Computed values

r²SCAN molecular dynamics predicts that the recoil ejection of F from the surface of initially bare TiN(100), then modified (N replaced by 3 F: 8.4 per nm²) (kick along the outward normal to the F atom, which has 1 F-Ti bond to the surface and is outermost, 0.71 nm² cell at 0 K, one trajectory after a recoil of 7.522 eV) (remark: the fragment may still share charge with the slab where its flight was stopped) has a maximum restoring force on the F atom of 3.36 eV/Å, a vertical rise Δz of F at maximum force of 0.63 Å, an outgoing angle θ_out measured from the normal as the F gets clear of the surface of 19 deg, an E∥ of F as it clears the surface of 0.23 eV, a kinetic energy of the substrate when F clears the surface of 0.27 eV and a max atomic displacement (slab atoms, at the time of F escape) of 0.36 Å.